{"compound": "In occupying a lattice site of Si with additional H near the interface between a film of HfO2 and its Si(001) substrate", "system": "3.0 Å below the upper HfO2/Si(001) interface (interface 1), in the Si", "method": "hybrid DFT (HSE06)", "remark": "one site in one model; its depth differs with its charge; not checked against measurements", "binding energy (positive if bound) relative to interstitial H 7.9 Å into the Si (Fermi level at the VBM of Si) [eV]": 2.04, "binding energy (positive if bound) relative to interstitial H 7.9 Å into the Si (Fermi level at mid-gap of Si) [eV]": 2.18, "binding energy (positive if bound) relative to interstitial H 7.9 Å into the Si (Fermi level at the CBM of Si) [eV]": 1.54}